transition-state theory on ωB97M-V//r2SCAN+rVV10 gives the reaction O-H* + GaMe3 → O-GaMe2* + CH4 (GaMe3 = trimethylgallium) at a full inhibitor layer of (dimethylamino)trimethylsilane (bound by SiMe3(NMe2) + H* → SiC3H9* + C2H7N; 2.5 per nm²), less one molecule per cell, on amorphous HfO2 with 6.7 OH/nm² (in-plane cell area 1.19 nm², pressure of the gas 10 Pa) (remark: not checked against measurements; one patch of a glass that a learned potential made; with estimated vibrations) a log10 of the net rate per site in s⁻¹, ignoring competing reactions (150 °C) of 4.3, a log10 of the net rate per site in s⁻¹, ignoring competing reactions (250 °C) of 3.5 and a log10 of the net rate per site in s⁻¹, ignoring competing reactions (350 °C) of 2.6. transition-state theory on rev-vdW-DF2//r2SCAN+rVV10 predicts that the reaction Mo(CO)2(NO)* + H2 → MoH(CO)2(NO)* + H* (with that H on an atom that held the fragment) on methylated amorphous SiO2 (a model of SiOCH), with 2.8 Si-CH3 and 1.4 OH per nm², carrying the product of O-H* + Mo(MeCp)(CO)2(NO) → O-Mo(CO)2(NO)* + MeCpH (in-plane cell area 1.45 nm², pressure of the gas 10 Pa) (remark: not checked against measurements; one patch of a glass that a learned potential made; the product can fall back, so it assumes a further step that takes 1 s; the slab may have a lower form; with estimated vibrations) has a log10 of the net rate per site in s⁻¹, ignoring competing reactions (150 °C) of -21.7, a log10 of the net rate per site in s⁻¹, ignoring competing reactions (250 °C) of -19.7, a log10 of the net rate per site in s⁻¹, ignoring competing reactions (350 °C) of -18.4 and a log10 of the net rate per site in s⁻¹, ignoring competing reactions (450 °C) of -17.5. transition-state theory on r2SCAN+rVV10 gives the reaction Hf(NMe2)4 → Hf(NMe2)3* + NMe2* (Hf(NMe2)4 = tetrakis(dimethylamido)hafnium) at a full inhibitor layer of butanethiol (bound by BuSH → C4H9S* + ½ H2; 6.1 per nm²), less one molecule per cell, on clean tungsten (110) surface (in-plane cell area 1.48 nm², pressure of the gas 10 Pa) (remark: not checked against measurements; from a constrained structure, not a true saddle; the final products' energy is unknown; the reference layer relaxed to a lower form; with estimated vibrations) a log10 of the net rate per site in s⁻¹, ignoring competing reactions (150 °C) of -65.4, a log10 of the net rate per site in s⁻¹, ignoring competing reactions (250 °C) of -54.3 and a log10 of the net rate per site in s⁻¹, ignoring competing reactions (350 °C) of -46.7.